{"compound": "rubidium scandium indium oxide (Rb2ScInO4)", "space_group": "No. 164", "method": "DFT-HSE06", "E_f [eV per atom]": -2.13}
{"compound": "Ta-Co-Ir-Ga compound Ta2Co3IrGa2", "space_group": "No. 115", "method": "DFT-r2SCAN", "E_f [eV per atom]": -0.43}
{"compound": "SSe3Si2", "space_group": "No. 5", "method": "r2SCAN+rVV10", "E_f [eV per atom]": -0.56}
{"compound": "Ti4SnO10", "space_group": "P-1", "method": "DFT-HSE06", "E_f [eV per atom]": -2.86}
{"compound": "ZnScGaTiO6", "space_group": "P-1", "method": "DFT-r2SCAN", "E_f [eV per atom]": -2.79}
{"compound": "Zr-Ga-Sn compound Zr10Ga4Sn3", "space_group": "No. 157", "method": "DFT-r2SCAN", "E_f [eV per atom]": -0.60}
{"compound": "BaP10Si7", "space_group": "No. 1", "method": "r2SCAN+rVV10", "E_f [eV per atom]": -0.38}
{"compound": "IrOsSbTeS2", "space_group": "Pca21", "method": "r2SCAN+rVV10", "E_f [eV per atom]": -0.42}
{"compound": "nickel phosphide (Ni12P5)", "space_group": "No. 87", "method": "DFT-r2SCAN", "E_f [eV per atom]": -0.48}
{"compound": "Al4Ba2La14O5Te2", "space_group": "No. 139", "method": "r2SCAN+rVV10", "E_f [eV per atom]": -1.60}
{"compound": "Ag2BeSiO4", "space_group": "I-42d", "method": "DFT-r2SCAN", "E_f [eV per atom]": -1.86}
{"compound": "Mg-Ti-Pt compound Mg2Ti3Pt23", "space_group": "No. 47", "method": "DFT-r2SCAN", "E_f [eV per atom]": -0.61}
{"compound": "O32Si7Zr9", "space_group": "No. 121", "method": "DFT-r2SCAN", "E_f [eV per atom]": -3.41}
{"compound": "Sc4Bi2O", "space_group": "I4/mmm", "method": "DFT-r2SCAN", "E_f [eV per atom]": -1.36}
{"compound": "niobium iron arsenide (NbFeAs)", "space_group": "No. 216", "method": "DFT-r2SCAN", "E_f [eV per atom]": -0.45}
{"compound": "gadolinium titanium oxide (Gd2TiO5)", "space_group": "No. 14", "method": "DFT-HSE06", "E_f [eV per atom]": -3.47}